Computed values

formula, space group, case, functional, remark, result
Zn4TeSe3, "P-43m, #215", valence-band holes, r2SCAN + spin-orbit coupling, -, "S (900 K, doping 1e+18 cm⁻³) 649 μV K⁻¹; S (900 K, doping 1e+19 cm⁻³) 452 μV K⁻¹; S (900 K, doping 1e+20 cm⁻³) 261 μV K⁻¹; S (900 K, doping 1e+21 cm⁻³) 116 μV K⁻¹"
CuCsO, "Cmcm, #63", valence-band holes, HSE06 + spin-orbit coupling, -, "S (900 K, doping 1e+18 cm⁻³) 731 μV K⁻¹; S (900 K, doping 1e+19 cm⁻³) 533 μV K⁻¹; S (900 K, doping 1e+20 cm⁻³) 336 μV K⁻¹; S (900 K, doping 1e+21 cm⁻³) 145 μV K⁻¹"
Ge2As2Te5, "P-3m1, #164", valence-band holes, HSE06 + spin-orbit coupling, -, "S (900 K, doping 1e+18 cm⁻³) -24 μV K⁻¹; S (900 K, doping 1e+19 cm⁻³) 88 μV K⁻¹; S (900 K, doping 1e+20 cm⁻³) 266 μV K⁻¹; S (900 K, doping 1e+21 cm⁻³) 104 μV K⁻¹"
Sr5Ge3, I4/mcm, electrons, r2SCAN + spin-orbit coupling, "The undoped crystal's own electrons and holes change the coefficient by 10 μV/K or more up to 10²⁰ per cm³ at 300 K, up to 10²¹ at 600 K and up to 10²¹ at 900 K, and the second set's often at heavier doping and lower temperature too. Those values, of which some even have their sign reversed, hang on the overlap, and on giving electrons and holes the same relaxation time. r2SCAN can close a real gap. HSE06 gives these bands no gap", "S (900 K, doping 1e+18 cm⁻³) -10 μV K⁻¹; S (900 K, doping 1e+19 cm⁻³) -10 μV K⁻¹; S (900 K, doping 1e+20 cm⁻³) -13 μV K⁻¹; S (900 K, doping 1e+21 cm⁻³) -43 μV K⁻¹"
CdBaPF, "P4/nmm, #129", electron carriers, r2SCAN + spin-orbit coupling, -, "S (900 K, doping 1e+18 cm⁻³) -520 μV K⁻¹; S (900 K, doping 1e+19 cm⁻³) -324 μV K⁻¹; S (900 K, doping 1e+20 cm⁻³) -144 μV K⁻¹"
HfO2, "Pbca, #61", valence-band holes, r2SCAN + spin-orbit coupling, -, "S (900 K, doping 1e+18 cm⁻³) 784 μV K⁻¹; S (900 K, doping 1e+19 cm⁻³) 585 μV K⁻¹; S (900 K, doping 1e+20 cm⁻³) 387 μV K⁻¹; S (900 K, doping 1e+21 cm⁻³) 187 μV K⁻¹"
V3RhO9, "C2/c, #15", electron carriers, HSE06 + spin-orbit coupling, -, "S (900 K, doping 1e+18 cm⁻³) -714 μV K⁻¹; S (900 K, doping 1e+19 cm⁻³) -516 μV K⁻¹; S (900 K, doping 1e+20 cm⁻³) -322 μV K⁻¹; S (900 K, doping 1e+21 cm⁻³) -145 μV K⁻¹"
LaLiP4O12, "C2/c, #15", valence-band holes, r2SCAN + spin-orbit coupling, "The holes are so heavy that they may hop rather than move in bands, which the calculation assumes", "S (900 K, doping 1e+18 cm⁻³) 897 μV K⁻¹; S (900 K, doping 1e+19 cm⁻³) 699 μV K⁻¹; S (900 K, doping 1e+20 cm⁻³) 500 μV K⁻¹; S (900 K, doping 1e+21 cm⁻³) 301 μV K⁻¹"
BiCaO3, "R3, #146", electron carriers, HSE06 + spin-orbit coupling, -, "S (900 K, doping 1e+18 cm⁻³) -788 μV K⁻¹; S (900 K, doping 1e+19 cm⁻³) -589 μV K⁻¹; S (900 K, doping 1e+20 cm⁻³) -391 μV K⁻¹; S (900 K, doping 1e+21 cm⁻³) -193 μV K⁻¹"
C4H7N8NaO3, P-1, electrons, r2SCAN + spin-orbit coupling, -, "S (900 K, doping 1e+18 cm⁻³) -766 μV K⁻¹; S (900 K, doping 1e+19 cm⁻³) -568 μV K⁻¹; S (900 K, doping 1e+20 cm⁻³) -369 μV K⁻¹; S (900 K, doping 1e+21 cm⁻³) -171 μV K⁻¹"
Na3NpO6H2, "Fdd2, #43", electron carriers, HSE06 + spin-orbit coupling, "The electrons are so heavy that they may hop rather than move in bands, which the calculation assumes", "S (900 K, doping 1e+18 cm⁻³) -817 μV K⁻¹; S (900 K, doping 1e+19 cm⁻³) -619 μV K⁻¹; S (900 K, doping 1e+20 cm⁻³) -420 μV K⁻¹; S (900 K, doping 1e+21 cm⁻³) -215 μV K⁻¹"
SnCdAg2Se3S, "Cm, #8", electron carriers, r2SCAN + spin-orbit coupling, "The undoped crystal's own electrons and holes change the coefficient by 10 μV/K or more up to 10¹⁸ per cm³ at 600 K and up to 10¹⁹ at 900 K, and the second set's often at heavier doping and lower temperature too. Those values hang on the gap, and on giving electrons and holes the same relaxation time. r2SCAN usually makes a gap too narrow. HSE06 gives these bands a gap of 0.81 eV", "S (900 K, doping 1e+18 cm⁻³) -122 μV K⁻¹; S (900 K, doping 1e+19 cm⁻³) -141 μV K⁻¹; S (900 K, doping 1e+20 cm⁻³) -72 μV K⁻¹"